Computed values

Within HSE, Cd4(SH)S3Cl [#11] is found to have a computed VBM–CBM gap of 2.59 eV.

Zr6GeTa2O18 [#15] was studied in r²SCAN, where its magnetic moment equals 0.00 μB/atom.

Ba2CdO3 [#71] was studied in a learned potential, on a structure that the potential relaxed and DFT didn't, where its mean atomic volume of the structure optimised with a machine-learned potential and not with DFT equals 18.45 Å³/atom, its MLIP formation energy (MLIP-relaxed structure, no DFT relaxation) equals -2.303 eV per atom and its machine-learned force field energy above the hull of competing phases (MLFF-optimised geometry, not optimised by DFT) equals 80 meV per atom.

Within r²SCAN, Cu9Au2Ge [#123] is found to have a B0 of 155 GPa.

ordered MgTe0.2Se0.6S0.2 [#160] was studied in r2SCAN+rVV10, where its V/N equals 20.8 Å³/atom.

Rb2CoTe3O12 [#12] was studied in r2SCAN+U, where its ΔE for O2 release equals 1.13 eV per molecule and its first-step weight loss due to O2 release equals 2.7 %.

Within r²SCAN, NaBeN [#198] is found to have a formation energy of -0.53 eV per atom.

Within r2SCAN+D4, Ta2Sb [P4/nmm] is found to have a V/N of 21.2 Å³/atom.